Relaxed structures from a DFT study of Mn substituting for Sc at the coincidence interface of Al3Sc(111) with Ti-terminated TiN(111)

They can include metastable forms and reference structures, such as a clean host or a free molecule. Learned potentials proposed many of the starting structures, and made any amorphous part.

A periodic cell (Al54MnN36Sc17Ti48, net moment 3.6 μB), relaxed in r2SCAN with the first 36 atoms held:
156
Lattice="8.6688 5.0049 0 -8.6688 5.0049 0 0 0 23.9776" pbc="T T T"
N -1.446 0.846 19.349
N 1.444 0.838 19.344
N -2.883 3.336 19.349
N -0.008 3.336 19.349
N 2.896 3.336 19.349
N 5.771 3.336 19.349
N -1.446 5.843 19.344
N 4.334 5.843 19.344
N -4.335 5.851 19.349
N 1.444 5.851 19.349
N 0.007 8.341 19.349
N 2.882 8.341 19.349
Ti 0.006 0.008 20.512
Ti 1.444 2.498 20.512
Ti -5.787 5.013 20.512
Ti -2.884 5.012 20.512
Ti -0.008 5.012 20.512
Ti 2.896 5.012 20.512
Ti 5.772 5.012 20.512
Ti -1.446 7.503 20.512
Ti 4.334 7.503 20.512
Ti -1.446 2.506 20.576
Ti 4.334 2.506 20.576
Ti 1.444 7.511 20.576
Al 0.046 1.645 22.808
Al 2.842 1.645 22.808
Al -7.225 4.228 22.808
Al -1.446 4.228 22.808
Al 4.334 4.228 22.808
Al -2.844 6.65 22.808
Al -0.047 6.65 22.808
Al 5.732 6.65 22.808
Al 2.936 6.65 22.808
Sc -4.335 4.174 23
Sc 1.444 4.174 23
Sc 7.223 4.174 23
Al 0.016 0.014 1.308
Sc -1.445 2.506 1.291
Al 1.444 2.485 1.307
Sc 4.335 2.505 1.291
Al -5.796 5.019 1.309
Al -2.873 5.02 1.306
Al -0.017 5.018 1.307
Al 2.906 5.019 1.306
Al 5.763 5.019 1.308
Al -1.445 7.489 1.306
Sc 1.445 7.511 1.291
Al 4.334 7.489 1.306
Al -1.447 0.842 3.687
Sc 1.443 0.839 3.681
Al -5.784 3.339 3.688
Al -2.888 3.339 3.684
Al -0.004 3.34 3.688
Al 2.891 3.34 3.687
Al 5.774 3.339 3.685
Al -4.336 5.847 3.687
Sc -1.447 5.843 3.667
Al 1.444 5.848 3.684
Sc 4.333 5.844 3.668
Al 0.002 8.344 3.687
Al -2.888 1.678 6.046
Al -1.449 4.171 6.046
Al 4.334 4.172 6.046
Al -2.896 6.684 6.046
Al 0.004 6.68 6.045
Al 2.881 6.68 6.045
Al -0.003 1.675 6.068
Al 2.888 1.674 6.067
Al -7.227 4.176 6.068
Sc -4.345 4.182 6.078
Sc 1.442 4.167 6.077
Sc 7.229 4.182 6.078
Al -4.352 2.544 8.431
Sc -1.476 2.525 8.42
Sc 4.358 2.525 8.421
Al -2.928 5.007 8.43
Al 0.017 4.983 8.43
Al 2.866 4.982 8.43
Al 5.81 5.008 8.429
Al -1.434 7.549 8.431
Sc 1.441 7.484 8.421
Al 0.01 0.014 8.498
Al 1.442 2.495 8.498
Al -5.797 5.02 8.497
Mn 1.443 0.84 10.709
Sc -1.448 5.846 10.687
Sc 4.332 5.846 10.687
Al -1.396 0.817 10.881
Al 0.044 3.311 10.882
Al 2.84 3.311 10.881
Al -5.786 3.4 10.882
Al -2.959 3.381 10.873
Al 5.843 3.381 10.874
Al -4.389 5.822 10.881
Al 1.442 5.769 10.874
Al 0.002 8.404 10.882
Ti -1.467 2.519 13.114
Ti 4.353 2.52 13.114
Ti 1.443 7.489 13.115
Ti 0.012 0.013 13.152
Ti -4.349 2.52 13.16
Ti 1.444 2.492 13.152
Ti -5.794 5.018 13.152
Ti -2.908 5.016 13.16
Ti 0.003 4.992 13.16
Ti 2.884 4.993 13.16
Ti 5.795 5.015 13.16
Ti -1.433 7.525 13.16
N -2.89 1.68 14.33
N -0.013 1.68 14.322
N 2.9 1.68 14.321
N -4.344 4.181 14.326
N -1.452 4.172 14.329
N 1.444 4.166 14.326
N 4.339 4.172 14.329
N 7.231 4.18 14.326
N -2.892 6.685 14.33
N 0.005 6.675 14.33
N 2.882 6.675 14.33
N 1.444 9.167 14.321
Ti -1.442 0.838 15.557
Ti 1.444 0.838 15.553
Ti -5.781 3.344 15.558
Ti -2.895 3.344 15.561
Ti 0.001 3.338 15.557
Ti 2.887 3.338 15.558
Ti 5.783 3.344 15.56
Ti -4.338 5.843 15.557
Ti -1.446 5.843 15.555
Ti 1.444 5.838 15.56
Ti 4.334 5.843 15.556
Ti 0 8.348 15.558
N 0 0.005 16.837
N -4.337 2.508 16.837
N -1.448 2.508 16.838
N 1.444 2.506 16.837
N 4.336 2.508 16.838
N -5.781 5.01 16.836
N -2.892 5.01 16.837
N -0.001 5.007 16.837
N 2.889 5.007 16.837
N 5.78 5.01 16.837
N -1.444 7.512 16.837
N 1.444 7.509 16.838
Ti -2.893 1.671 18.116
Ti 0.001 1.672 18.115
Ti 2.887 1.672 18.116
Ti -7.225 4.177 18.116
Ti -4.336 4.175 18.119
Ti -1.446 4.178 18.116
Ti 1.444 4.175 18.119
Ti 4.333 4.177 18.116
Ti 7.223 4.175 18.119
Ti -2.888 6.677 18.115
Ti -0.003 6.676 18.116
Ti 2.891 6.677 18.115

A periodic cell (Al54MnN36Sc17Ti48, net moment 3.7 μB), relaxed in r2SCAN with the first 36 atoms held:
156
Lattice="8.6688 5.0049 0 -8.6688 5.0049 0 0 0 23.9776" pbc="T T T"
N -1.446 0.846 19.349
N 1.444 0.838 19.344
N -2.883 3.336 19.349
N -0.008 3.336 19.349
N 2.896 3.336 19.349
N 5.771 3.336 19.349
N -1.446 5.843 19.344
N 4.334 5.843 19.344
N -4.335 5.851 19.349
N 1.444 5.851 19.349
N 0.007 8.341 19.349
N 2.882 8.341 19.349
Ti 0.006 0.008 20.512
Ti 1.444 2.498 20.512
Ti -5.787 5.013 20.512
Ti -2.884 5.012 20.512
Ti -0.008 5.012 20.512
Ti 2.896 5.012 20.512
Ti 5.772 5.012 20.512
Ti -1.446 7.503 20.512
Ti 4.334 7.503 20.512
Ti -1.446 2.506 20.576
Ti 4.334 2.506 20.576
Ti 1.444 7.511 20.576
Al 0.046 1.645 22.808
Al 2.842 1.645 22.808
Al -7.225 4.228 22.808
Al -1.446 4.228 22.808
Al 4.334 4.228 22.808
Al -2.844 6.65 22.808
Al -0.047 6.65 22.808
Al 5.732 6.65 22.808
Al 2.936 6.65 22.808
Sc -4.335 4.174 23
Sc 1.444 4.174 23
Sc 7.223 4.174 23
Al 0.018 0.015 1.304
Sc -1.445 2.506 1.306
Al 1.444 2.482 1.304
Sc 4.335 2.505 1.291
Al -5.796 5.019 1.303
Al -2.871 5.02 1.304
Al -0.018 5.019 1.305
Al 2.906 5.019 1.302
Al 5.761 5.019 1.305
Al -1.445 7.489 1.302
Sc 1.445 7.51 1.291
Al 4.334 7.487 1.304
Al -1.446 0.848 3.696
Sc 1.443 0.839 3.665
Al -2.883 3.337 3.696
Al -0.009 3.337 3.697
Al 2.893 3.338 3.68
Al 5.773 3.339 3.681
Al -4.335 5.849 3.68
Sc -1.446 5.841 3.664
Al 1.443 5.849 3.68
Sc 4.334 5.844 3.664
Al 0.004 8.344 3.68
Al 2.884 8.343 3.681
Al 2.881 1.68 6.048
Al -7.235 4.178 6.049
Al 4.342 4.179 6.049
Al -2.893 6.669 6.049
Al 0.001 6.669 6.049
Al 2.894 6.686 6.049
Al -2.859 1.694 6.088
Al -0.036 1.693 6.088
Al -1.446 4.138 6.087
Sc -4.359 4.19 6.05
Sc 1.465 4.189 6.051
Sc -1.447 9.157 6.051
Al -0.047 0.048 8.409
Al -4.277 2.529 8.41
Al 1.383 2.529 8.41
Sc 4.331 2.51 8.427
Al -2.877 4.949 8.41
Al -5.754 4.995 8.41
Al -0.017 4.951 8.409
Al 2.859 4.994 8.411
Al 5.822 5.053 8.409
Al -1.447 7.549 8.412
Sc 1.442 7.515 8.427
Mn -1.447 2.507 8.478
Sc -7.193 5.826 10.681
Sc 4.3 5.826 10.681
Sc -1.447 5.882 10.681
Al -5.719 3.368 10.859
Al -2.909 3.353 10.856
Al 0.017 3.353 10.857
Al 2.826 3.368 10.859
Al 5.831 3.384 10.86
Al -4.328 5.78 10.859
Al 1.434 5.78 10.858
Al 7.222 5.825 10.856
Al -0.055 8.388 10.859
Ti -1.446 2.508 13.105
Ti 4.333 2.508 13.086
Ti 1.443 7.513 13.086
Ti -0.007 0.004 13.164
Ti -4.334 2.513 13.164
Ti 1.443 2.513 13.164
Ti -5.769 5.004 13.163
Ti -2.895 5.007 13.163
Ti 0.003 5.006 13.164
Ti 2.877 5.004 13.163
Ti 5.784 5.009 13.164
Ti -1.446 7.525 13.163
N -2.884 1.677 14.328
N -0.008 1.677 14.328
N 2.896 1.678 14.325
N -4.332 4.174 14.333
N -1.446 4.168 14.328
N 1.441 4.174 14.333
N 4.333 4.167 14.325
N 7.223 4.179 14.333
N -2.898 6.683 14.326
N 0.006 6.683 14.325
N 2.881 6.683 14.326
N 1.444 9.172 14.325
Ti -1.445 0.837 15.561
Ti 1.443 0.839 15.556
Ti -5.779 3.342 15.558
Ti -2.892 3.342 15.561
Ti 0.001 3.342 15.561
Ti 2.888 3.342 15.559
Ti 5.78 3.341 15.558
Ti -4.335 5.842 15.558
Ti -1.446 5.841 15.556
Ti 1.445 5.842 15.558
Ti 4.335 5.844 15.556
Ti -0.003 8.346 15.559
N 0 0.004 16.838
N -4.336 2.507 16.838
N -1.446 2.507 16.84
N 1.445 2.506 16.838
N 4.334 2.507 16.837
N -5.78 5.009 16.837
N -2.891 5.01 16.838
N -0.001 5.01 16.838
N 2.888 5.009 16.837
N 5.778 5.009 16.838
N -1.446 7.512 16.837
N 1.444 7.512 16.837
Ti -2.893 1.671 18.116
Ti 0.001 1.672 18.116
Ti 2.887 1.671 18.116
Ti -7.225 4.177 18.116
Ti -4.335 4.175 18.119
Ti -1.446 4.178 18.117
Ti 1.443 4.175 18.119
Ti 4.333 4.177 18.116
Ti 7.223 4.176 18.119
Ti -2.888 6.677 18.115
Ti -0.003 6.677 18.116
Ti 2.89 6.676 18.115

A slab (Al54MnN36Sc17Ti48, net moment 9.6 μB), relaxed in r2SCAN with the first 36 atoms held:
156
Lattice="8.6688 5.0049 0 -8.6688 5.0049 0 0 0 34.71" pbc="T T F"
N -1.446 0.846 12.681
N 1.444 0.838 12.676
N -2.883 3.336 12.681
N -0.008 3.336 12.681
N 2.896 3.336 12.681
N 5.771 3.336 12.681
N -1.446 5.843 12.676
N 4.333 5.843 12.676
N -4.336 5.851 12.681
N 1.444 5.851 12.681
N 0.006 8.341 12.681
N 2.881 8.341 12.681
Ti 0.006 0.007 13.844
Ti 1.444 2.498 13.844
Ti -5.787 5.012 13.844
Ti -2.884 5.012 13.844
Ti -0.008 5.012 13.844
Ti 2.895 5.012 13.844
Ti 5.772 5.012 13.844
Ti -1.446 7.503 13.844
Ti 4.333 7.503 13.844
Ti -1.446 2.506 13.908
Ti 4.334 2.506 13.908
Ti 1.444 7.511 13.908
Al 0.046 1.645 16.14
Al 2.842 1.645 16.14
Al -7.225 4.228 16.14
Al -1.446 4.228 16.14
Al 4.334 4.228 16.14
Al -2.844 6.65 16.14
Al -0.048 6.65 16.14
Al 5.732 6.65 16.14
Al 2.935 6.65 16.14
Sc -4.336 4.174 16.332
Sc 1.444 4.174 16.332
Sc 7.223 4.174 16.332
Ti 0 0.002 6.499
Ti -4.335 2.505 6.499
Ti -1.445 2.505 6.501
Ti 1.445 2.505 6.499
Ti 4.334 2.505 6.501
Ti -5.78 5.007 6.499
Ti -2.89 5.007 6.499
Ti 0 5.007 6.499
Ti 2.889 5.007 6.499
Ti 5.779 5.007 6.499
Ti -1.445 7.51 6.499
Ti 1.445 7.51 6.501
N -2.89 1.672 7.662
N -0.001 1.671 7.663
N 2.889 1.672 7.662
N -7.225 4.174 7.662
N -4.335 4.174 7.662
N -1.446 4.174 7.662
N 1.444 4.174 7.662
N 4.334 4.174 7.662
N 7.223 4.174 7.662
N -2.89 6.676 7.663
N -0.001 6.677 7.662
N 2.889 6.676 7.663
Ti -1.446 0.837 8.893
Ti 1.444 0.837 8.891
Ti -5.78 3.34 8.893
Ti -2.891 3.34 8.893
Ti 0 3.34 8.893
Ti 2.888 3.34 8.893
Ti 5.779 3.34 8.893
Ti -4.335 5.842 8.893
Ti -1.446 5.842 8.891
Ti 1.444 5.842 8.893
Ti 4.334 5.842 8.891
Ti -0.001 8.345 8.893
N -0.002 0.003 10.173
N -4.335 2.507 10.173
N -1.446 2.506 10.175
N 1.444 2.507 10.173
N 4.334 2.506 10.175
N -5.779 5.008 10.173
N -2.891 5.008 10.173
N 0 5.008 10.173
N 2.888 5.008 10.173
N 5.779 5.008 10.173
N -1.446 7.512 10.173
N 1.444 7.511 10.175
Ti -2.892 1.671 11.452
Ti 0 1.671 11.452
Ti 2.887 1.671 11.452
Ti -7.225 4.176 11.452
Ti -4.336 4.175 11.453
Ti -1.446 4.176 11.452
Ti 1.444 4.175 11.453
Ti 4.333 4.176 11.452
Ti 7.223 4.175 11.453
Ti -2.889 6.676 11.452
Ti -0.002 6.676 11.452
Ti 2.89 6.676 11.451
Al 0.016 0.017 18.61
Sc -1.446 2.507 18.592
Al 1.443 2.485 18.609
Sc 4.333 2.507 18.591
Al -5.798 5.021 18.611
Al -2.873 5.022 18.609
Al -0.019 5.021 18.61
Al 2.905 5.022 18.609
Al 5.76 5.021 18.61
Al -1.447 7.489 18.608
Sc 1.443 7.513 18.591
Al 4.332 7.489 18.608
Al -1.449 0.845 20.982
Sc 1.441 0.842 20.971
Al -5.785 3.342 20.983
Al -2.89 3.343 20.983
Al -0.005 3.345 20.983
Al 2.888 3.345 20.982
Al 5.772 3.343 20.983
Sc -1.448 5.847 20.965
Sc 4.331 5.847 20.964
Al -4.336 5.851 20.983
Al 1.442 5.852 20.983
Al -0.002 8.348 20.983
Al -2.895 1.679 23.341
Al -0.008 1.681 23.346
Al 2.889 1.681 23.346
Al -7.229 4.178 23.348
Al -1.45 4.183 23.343
Al 4.33 4.183 23.342
Al -2.893 6.684 23.342
Al -0.004 6.683 23.341
Al 2.885 6.683 23.341
Sc -4.342 4.184 23.357
Sc 1.44 4.178 23.358
Sc 7.222 4.184 23.357
Sc -1.475 2.529 25.677
Sc 4.352 2.53 25.677
Al -4.352 2.552 25.748
Al 2.861 4.991 25.75
Al 5.807 5.011 25.749
Sc 1.439 7.493 25.677
Al -1.439 7.556 25.749
Al 1.439 2.529 25.752
Al -5.776 5.012 25.753
Al -2.931 5.01 25.753
Al 0.016 4.993 25.751
Al 8.652 5.012 25.753
Mn 1.437 0.854 27.811
Sc -1.453 5.857 28.033
Sc 4.328 5.858 28.031
Al -1.404 0.831 28.163
Al 0.035 3.322 28.164
Al 2.841 3.323 28.16
Al -5.792 3.407 28.167
Al -2.945 3.382 28.196
Al 5.82 3.383 28.197
Al -4.389 5.834 28.166
Al 1.438 5.802 28.194
Al -0.003 8.411 28.165

A slab (Al54MnN36Sc17Ti48, net moment 10.3 μB), relaxed in r2SCAN with the first 36 atoms held:
156
Lattice="8.6688 5.0049 0 -8.6688 5.0049 0 0 0 34.71" pbc="T T F"
N -1.446 0.846 12.681
N 1.444 0.838 12.676
N -2.883 3.336 12.681
N -0.008 3.336 12.681
N 2.896 3.336 12.681
N 5.771 3.336 12.681
N -1.446 5.843 12.676
N 4.333 5.843 12.676
N -4.336 5.851 12.681
N 1.444 5.851 12.681
N 0.006 8.341 12.681
N 2.881 8.341 12.681
Ti 0.006 0.007 13.844
Ti 1.444 2.498 13.844
Ti -5.787 5.012 13.844
Ti -2.884 5.012 13.844
Ti -0.008 5.012 13.844
Ti 2.895 5.012 13.844
Ti 5.772 5.012 13.844
Ti -1.446 7.503 13.844
Ti 4.333 7.503 13.844
Ti -1.446 2.506 13.908
Ti 4.334 2.506 13.908
Ti 1.444 7.511 13.908
Al 0.046 1.645 16.14
Al 2.842 1.645 16.14
Al -7.225 4.228 16.14
Al -1.446 4.228 16.14
Al 4.334 4.228 16.14
Al -2.844 6.65 16.14
Al -0.048 6.65 16.14
Al 5.732 6.65 16.14
Al 2.935 6.65 16.14
Sc -4.336 4.174 16.332
Sc 1.444 4.174 16.332
Sc 7.223 4.174 16.332
Ti 0 0.002 6.498
Ti -4.335 2.505 6.498
Ti -1.445 2.505 6.5
Ti 1.445 2.505 6.498
Ti 4.334 2.505 6.5
Ti -5.779 5.007 6.498
Ti -2.89 5.007 6.498
Ti 0 5.007 6.498
Ti 2.889 5.007 6.498
Ti 5.779 5.007 6.498
Ti -1.445 7.509 6.498
Ti 1.445 7.51 6.5
N -2.89 1.672 7.662
N -0.001 1.671 7.662
N 2.889 1.672 7.662
N -7.225 4.174 7.662
N -4.335 4.174 7.661
N -1.446 4.174 7.662
N 1.444 4.174 7.661
N 4.334 4.174 7.662
N 7.223 4.174 7.661
N -2.89 6.676 7.662
N 0 6.676 7.662
N 2.889 6.676 7.662
Ti -1.446 0.837 8.893
Ti 1.444 0.837 8.89
Ti -5.78 3.34 8.893
Ti -2.891 3.34 8.893
Ti 0 3.34 8.893
Ti 2.888 3.34 8.893
Ti 5.779 3.34 8.893
Ti -4.335 5.842 8.893
Ti -1.445 5.842 8.89
Ti 1.444 5.842 8.893
Ti 4.334 5.842 8.89
Ti -0.001 8.345 8.893
N -0.002 0.003 10.172
N -4.335 2.507 10.172
N -1.446 2.506 10.175
N 1.444 2.507 10.172
N 4.334 2.506 10.175
N -5.779 5.008 10.172
N -2.891 5.008 10.172
N 0 5.008 10.172
N 2.888 5.008 10.172
N 5.779 5.008 10.172
N -1.446 7.512 10.172
N 1.444 7.511 10.175
Ti -2.892 1.671 11.451
Ti 0 1.671 11.451
Ti 2.887 1.671 11.451
Ti -7.225 4.176 11.451
Ti -4.336 4.174 11.453
Ti -1.446 4.176 11.451
Ti 1.444 4.175 11.453
Ti 4.333 4.176 11.451
Ti 7.223 4.175 11.453
Ti -2.89 6.676 11.451
Ti -0.002 6.676 11.451
Ti 2.89 6.676 11.451
Al 0.018 0.018 18.608
Sc -1.446 2.507 18.599
Al 1.443 2.483 18.606
Sc 4.333 2.507 18.592
Al -5.799 5.021 18.608
Al -2.871 5.023 18.607
Al -0.02 5.022 18.609
Al 2.906 5.022 18.607
Al 5.759 5.022 18.609
Al -1.446 7.49 18.607
Sc 1.444 7.513 18.592
Al 4.332 7.487 18.606
Sc 1.439 0.844 20.965
Al -1.448 0.851 20.987
Al -5.786 3.343 20.978
Al -2.886 3.341 20.989
Al -0.01 3.34 20.989
Al 2.889 3.343 20.978
Al 5.773 3.343 20.978
Sc -1.448 5.843 20.965
Sc 4.334 5.849 20.965
Al -4.337 5.853 20.977
Al 1.442 5.852 20.977
Al -0.001 8.349 20.978
Al 2.873 1.681 23.348
Al -7.236 4.192 23.35
Sc -4.357 4.193 23.334
Sc 1.458 4.193 23.334
Al 4.336 4.192 23.35
Al -2.888 6.674 23.349
Al -0.009 6.673 23.349
Al 2.897 6.685 23.348
Sc -1.45 9.168 23.334
Al -2.872 1.692 23.365
Al -0.026 1.693 23.366
Al -1.449 4.157 23.367
Mn -1.45 2.513 25.542
Al -0.051 0.054 25.726
Al -4.28 2.535 25.723
Al 1.379 2.537 25.723
Sc 4.326 2.517 25.67
Al -5.744 4.995 25.734
Al -2.88 4.958 25.727
Al -0.022 4.961 25.727
Al 2.841 4.995 25.735
Al 5.816 5.059 25.727
Sc 1.44 7.523 25.669
Al -1.452 7.572 25.735
Sc -7.201 5.841 28.032
Sc 4.295 5.841 28.032
Sc -1.454 5.894 28.035
Al -1.453 0.901 28.082
Al -2.852 3.328 28.078
Al -0.053 3.329 28.081
Al 2.839 3.364 28.145
Al 5.797 3.387 28.147
Al -4.326 5.823 28.149
Al 1.422 5.821 28.148
Al -0.036 8.393 28.146
Al -5.746 3.362 28.151

A slab (Al54MnN36Sc17Ti48, net moment 10.4 μB), relaxed in r2SCAN with the first 36 atoms held:
156
Lattice="8.6688 5.0049 0 -8.6688 5.0049 0 0 0 34.71" pbc="T T F"
N -1.446 0.846 12.681
N 1.444 0.838 12.676
N -2.883 3.336 12.681
N -0.008 3.336 12.681
N 2.896 3.336 12.681
N 5.771 3.336 12.681
N -1.446 5.843 12.676
N 4.333 5.843 12.676
N -4.336 5.851 12.681
N 1.444 5.851 12.681
N 0.006 8.341 12.681
N 2.881 8.341 12.681
Ti 0.006 0.007 13.844
Ti 1.444 2.498 13.844
Ti -5.787 5.012 13.844
Ti -2.884 5.012 13.844
Ti -0.008 5.012 13.844
Ti 2.895 5.012 13.844
Ti 5.772 5.012 13.844
Ti -1.446 7.503 13.844
Ti 4.333 7.503 13.844
Ti -1.446 2.506 13.908
Ti 4.334 2.506 13.908
Ti 1.444 7.511 13.908
Al 0.046 1.645 16.14
Al 2.842 1.645 16.14
Al -7.225 4.228 16.14
Al -1.446 4.228 16.14
Al 4.334 4.228 16.14
Al -2.844 6.65 16.14
Al -0.048 6.65 16.14
Al 5.732 6.65 16.14
Al 2.935 6.65 16.14
Sc -4.336 4.174 16.332
Sc 1.444 4.174 16.332
Sc 7.223 4.174 16.332
Mn 1.447 0.84 4.356
Ti 0.003 0.005 6.53
Ti -4.336 2.514 6.488
Ti -1.426 2.493 6.487
Ti 1.445 2.501 6.53
Ti 4.314 2.493 6.487
Ti -5.783 5.009 6.53
Ti -2.899 5.003 6.488
Ti 0.008 5.002 6.488
Ti 2.881 5.002 6.487
Ti 5.787 5.003 6.488
Ti -1.445 7.52 6.487
Ti 1.444 7.532 6.487
N -1.446 4.173 7.65
N -2.89 1.673 7.65
N -0.002 1.672 7.678
N 2.89 1.672 7.678
N -7.225 4.172 7.678
N -4.327 4.169 7.666
N 1.444 4.184 7.666
N 4.335 4.173 7.65
N 7.215 4.169 7.666
N -2.891 6.677 7.65
N 0.001 6.676 7.65
N 2.887 6.676 7.65
Ti 1.444 0.837 8.91
Ti -5.774 3.338 8.897
Ti -2.889 3.339 8.887
Ti 0 3.346 8.897
Ti 2.887 3.345 8.897
Ti 5.777 3.339 8.887
Ti -4.33 5.838 8.897
Ti -1.446 5.842 8.878
Ti 1.444 5.843 8.887
Ti 4.334 5.842 8.878
Ti 7.219 5.838 8.897
Ti -0.007 8.343 8.897
N -4.332 2.505 10.171
N -1.445 2.505 10.174
N 1.444 2.511 10.179
N 4.332 2.505 10.174
N -5.776 5.006 10.179
N -2.888 5.006 10.171
N 0 5.012 10.171
N 2.888 5.012 10.171
N 5.776 5.006 10.171
N 8.664 5.006 10.179
N -1.449 7.51 10.171
N 1.444 7.512 10.174
Ti -2.892 1.671 11.449
Ti -1.446 4.176 11.449
Ti 4.333 4.176 11.449
Ti -2.889 6.676 11.449
Ti -0.002 6.676 11.449
Ti 2.89 6.676 11.449
Ti 0 1.671 11.453
Ti 2.888 1.671 11.454
Ti -7.225 4.176 11.454
Ti -4.335 4.174 11.453
Ti 1.444 4.175 11.453
Ti 7.222 4.174 11.453
Al 0.017 0.017 18.61
Sc -1.446 2.507 18.59
Al 1.443 2.483 18.61
Sc 4.333 2.507 18.591
Al -5.798 5.021 18.612
Al -2.872 5.022 18.609
Al -0.019 5.021 18.61
Al 2.906 5.022 18.609
Al 5.76 5.021 18.611
Al -1.446 7.488 18.607
Sc 1.443 7.511 18.591
Al 4.332 7.488 18.608
Al -1.447 0.846 20.984
Sc 1.442 0.841 20.971
Al -5.786 3.342 20.985
Al -2.89 3.343 20.982
Al -0.005 3.342 20.984
Al 2.889 3.342 20.983
Al 5.772 3.343 20.982
Sc -1.448 5.846 20.966
Sc 4.332 5.846 20.965
Al -4.338 5.851 20.984
Al 1.442 5.851 20.982
Al -0.001 8.348 20.983
Al -2.889 1.675 23.336
Al -1.444 4.178 23.338
Al 4.326 4.179 23.337
Al -2.897 6.679 23.339
Al -0.005 6.688 23.337
Al 2.887 6.688 23.337
Al -0.002 1.677 23.352
Al 2.884 1.676 23.351
Al -7.228 4.183 23.352
Sc -4.344 4.185 23.359
Sc 1.44 4.174 23.362
Sc 7.225 4.185 23.36
Al -4.348 2.547 25.732
Sc -1.464 2.523 25.667
Sc 4.339 2.524 25.667
Al -2.926 5.008 25.737
Al 0.013 4.999 25.736
Al 2.862 4.998 25.734
Al 5.8 5.01 25.734
Sc 1.438 7.506 25.668
Al -1.446 7.551 25.733
Al -5.811 5.032 25.847
Al 0.018 0.027 25.852
Al 1.439 2.487 25.852
Sc -1.455 5.857 28.029
Sc 4.325 5.858 28.026
Al -5.702 3.362 28.087
Al 0.035 3.423 28.095
Al 2.837 3.425 28.091
Al -4.307 5.78 28.091
Al 7.177 5.78 28.09
Al -0.097 8.362 28.091
Al -2.894 3.352 28.198
Al 5.764 3.353 28.2
Al 1.437 5.864 28.198
